Computed values

PdZrMg in P6̄2m, no. 189 was studied in hybrid DFT (HSE06), where its volume per atom equals 18.9 Å³ per atom. Within SG4, Bi₃CuAuCo in P3̄m1, no. 164 (on the lattice of CoAuCuSn3) is found to have a DOS within ~0.4 eV of E_F of 0.530 states/eV per atom. Zn₂AuCaGe in I4mm, no. 107 was studied in DFT (PBEsol), where its lowest zone-center optical phonon frequency (negative if imaginary) equals 64.76 cm^-1. PtFe₃ in P2/m, no. 10 was studied in rev-vdW-DF2, where its calculated bandgap equals 0.00 eV. CdHg3S4 in P-43m was studied in hybrid DFT (HSE06), where its conduction-band effective mass equals 0.08 mₑ. CSi₄ in Imm2, no. 44 (+4.5% biaxial strain in the (001) plane) was studied in PET-MAD-S 1.6 (machine-learned potential), where its volume per atom equals 16.3 Å³ per atom. Hf2N2Se in P63/mmc (+0.8% biaxial strain in the (0001) plane) was studied in DD-PBE0, where its calculated min. direct gap equals 2.458 eV. Within r2SCAN+D3(BJ), ZrP₂O₆F₂ in P3̄m1, no. 164 (remark: doubtful) is found to have a unit cell dimension c of 5.699 angstrom. layered perovskite NiRb₂F₄ (spins up-up-down) was studied in DFT (r2SCAN), where its magnetic moment per atom equals 0.10 Bohr magnetons per atom. Ni6SiSb in P4/mmm was studied in PBEsol+SOC, where its calculated bandgap equals 0.00 eV. GaCu₂Mn in P4/mmm, no. 123 was studied in DFT (PBEsol) (remark: not the ground state; doubtful: it relaxed to a cell whose proportions differ from the given one's by over 8%), where its ΔE relative to Fm3̄m equals -5.50 meV atom⁻¹, its Hill-averaged Poisson ratio equals 0.300, its longitudinal sound velocity v_l (polycrystalline) equals 5.250 km s⁻¹, its S-wave velocity of the polycrystalline material equals 2.805 km s⁻¹ and its Debye temperature Θ_D from the average sound velocity equals 405.6 K. SbI₃ in P3̄1m, no. 162 (on the lattice of RuI3) was studied in rVV10, where its bulk elastic modulus equals 60 GPa. BaCaTiSe4 in P21/m was studied in DFT (r2SCAN), where its E_form equals -1.88 eV per atom. Ga₄Au₃NiCa₂ in P4̄m2, no. 115 was studied in hybrid DFT (HSE06), where its DOS within ~0.2 eV of E_F equals 0.356 states/eV per atom. Within PET-OMat-S (machine-learned potential), Ag₂Pd₅Se in I4mm, no. 107 (on the lattice of Pd5Ag2Te) is found to have a c44 of 25.98 GPa and a Hill-averaged Poisson ratio of 0.403. Within mBEEF, LaPbNaBr₆ in P3, no. 143 is found to have a volume per atom of 30.3 Å³ per atom.